First-principles data

With CCSD(T)//ωB97X-D3(BJ), we obtain for the gas-phase ion-pair formation e⁻ + PH3 → PH2⁺ + H⁻ + e⁻ (remark: not checked against measurements) a thermodynamic threshold energy at 0 K of 12.54 eV.

Calculations on the gas-phase dissociative ionization e⁻ + GeCl2(NEtMe) → GeCl(NEtMe) + Cl⁺ + 2 e⁻ with PBE0-D3(BJ)//ωB97X-D3(BJ) (remark: not checked against measurements) yield a thermodynamic threshold energy at 0 K of 15.08 eV.

With PBE0-D3(BJ)//ωB97X-D3(BJ), we obtain for the gas-phase dissociative ionization e⁻ + BiI → Bi + I⁺ + 2 e⁻ (remark: not checked against measurements) a thermodynamic threshold energy at 0 K of 12.59 eV.

Calculations on the gas-phase dissociative electron attachment e⁻ + Si(iBu)Cl3 → Si(iBu)Cl2 + Cl⁻ with ωB97M-V//ωB97X-D3(BJ) (remark: not checked against measurements) yield a thermodynamic threshold energy at 0 K of 1.27 eV.

With CCSD(T)//ωB97X-D3(BJ), we obtain for the gas-phase ion-pair formation e⁻ + MePO3H2 → CH3P(O)OH⁺ + OH⁻ + e⁻ (parent molecule: methylphosphonic acid) (remark: not checked against measurements) a thermodynamic threshold energy at 0 K of 10.90 eV.

Calculations on the AsBr + Br⁻ channel of DEA to gaseous AsBr$_{2}$ with B2GP-PLYP-D3(BJ)//ωB97X-D3(BJ) (remark: not checked against measurements) yield a thermodynamic threshold energy at 0 K of -0.67 eV.

With ωB97M-V//ωB97X-D3(BJ), we obtain for the gas-phase dissociative electron attachment e⁻ + GeMe2(NH2)2 → GeMe(NH2)2⁻ + CH3 (remark: not checked against measurements) a thermodynamic threshold energy at 0 K of 1.93 eV.

Calculations on the gas-phase dissociative ionization e⁻ + Al(iPr)Cl2 → Al(iPr)Cl⁺ + Cl + 2 e⁻ with ωB97M-V//ωB97X-D3(BJ) (remark: not checked against measurements) yield a thermodynamic threshold energy at 0 K of 11.79 eV.

With CCSD(T)//ωB97X-D3(BJ), we obtain for the gas-phase dissociative ionization e⁻ + PH2(SMe) → PH2 + SMe⁺ + 2 e⁻ (remark: not checked against measurements) a thermodynamic threshold energy at 0 K of 11.90 eV.

Calculations on the polar dissociation of an isolated GaCl$_{3}$(OH$_{2}$) molecule to GaCl$_{2}$(OH$_{2}$)⁺ and Cl⁻ by electron impact with B2GP-PLYP-D3(BJ)//ωB97X-D3(BJ) (remark: not checked against measurements) yield a thermodynamic threshold energy at 0 K of 7.74 eV.

Calculations on the polar dissociation of an isolated BH$_{2}$(OH$_{2}$) molecule to BH(OH$_{2}$)⁺ and H⁻ by electron impact with B2GP-PLYP-D3(BJ)//ωB97X-D3(BJ) (remark: not checked against measurements; the neutral has a lower form) yield a thermodynamic threshold energy at 0 K of 9.76 eV.

With CCSD(T)//ωB97X-D3(BJ), we obtain for gas-phase dissociative attachment (e + Au(NH$_{3}$) → NH$_{3}$ + Au⁻) (remark: not checked against measurements) a thermodynamic threshold energy at 0 K of -1.76 eV.

Calculations on the gas-phase dissociative electron attachment e⁻ + Re(O)H → ReO + H⁻ with r2SCAN-D4//ωB97X-D3(BJ) (remark: not checked against measurements; a ground state's spin is unsure; lacks the spin-orbit correction) yield a thermodynamic threshold energy at 0 K of 2.56 eV.

Calculations on the gas-phase dissociative ionization e⁻ + MgF → Mg⁺ + F + 2 e⁻ with B2GP-PLYP-D3(BJ)//ωB97X-D3(BJ) (remark: not checked against measurements) yield a thermodynamic threshold energy at 0 K of 12.04 eV.

Calculations on the gas-phase dissociative ionization e⁻ + TeH(NEtMe) → Te(NEtMe) + H⁺ + 2 e⁻ with ωB97M-V//ωB97X-D3(BJ) (remark: not checked against measurements) yield a thermodynamic threshold energy at 0 K of 15.97 eV.

Calculations on the polar dissociation of an isolated RuH$_{2}$(PF$_{3}$)$_{2}$ molecule to RuH(PF$_{3}$)$_{2}$⁺ and H⁻ by electron impact with ωB97M-V//ωB97X-D3(BJ) (remark: not checked against measurements) yield a thermodynamic threshold energy at 0 K of 9.35 eV.

Calculations on the gas-phase reaction e + Si(O)H$_{2}$ → Si(O)H⁺ + H + 2e with rearrangement of the fragment ion with ωB97M-V//ωB97X-D3(BJ) (remark: not checked against measurements) yield a thermodynamic threshold energy at 0 K of 9.51 eV.

With ωB97M-V//ωB97X-D3(BJ), we obtain for the gas-phase dissociative ionization e⁻ + Ba(OH)2 → Ba(OH)⁺ + OH + 2 e⁻ (remark: not checked against measurements) a thermodynamic threshold energy at 0 K of 8.97 eV.

Calculations on the gas-phase dissociative electron attachment e⁻ + B(OiPr) → B + OiPr⁻ with ωB97M-V//ωB97X-D3(BJ) (remark: not checked against measurements) yield a thermodynamic threshold energy at 0 K of 4.68 eV.

Calculations on dissociative electron attachment to gas-phase TiF$_{2}$(NH$_{2}$) forming NH$_{2}$⁻ and TiF$_{2}$ with CCSD(T)//ωB97X-D3(BJ) (remark: not checked against measurements) yield a thermodynamic threshold energy at 0 K of 3.53 eV.

Calculations on the gas-phase dissociative ionization e⁻ + As(iPr)Cl2 → As(iPr)Cl⁺ + Cl + 2 e⁻ with ωB97M-V//ωB97X-D3(BJ) (remark: not checked against measurements) yield a thermodynamic threshold energy at 0 K of 11.22 eV.

Calculations on gas-phase negative ion formation via e⁻ + SiH$_{2}$Cl$_{2}$ → SiH$_{2}$Cl⁻ + Cl with CCSD(T)//ωB97X-D3(BJ) (remark: not checked against measurements) yield a thermodynamic threshold energy at 0 K of 2.86 eV.

With r2SCAN-D4//ωB97X-D3(BJ), we obtain for the gas-phase ion-pair formation e⁻ + Mo(NtBu)2H → Mo(NtBu)2⁺ + H⁻ + e⁻ (remark: not checked against measurements) a thermodynamic threshold energy at 0 K of 8.53 eV.

Calculations on the gas-phase ion-pair formation e⁻ + WCp(CO)2(NO) → WCp(CO)2⁺ + NO⁻ + e⁻ with B2GP-PLYP-D3(BJ)//ωB97X-D3(BJ) (remark: not checked against measurements; a ground state's spin is unsure; spin-contaminated) yield a thermodynamic threshold energy at 0 K of 11.45 eV.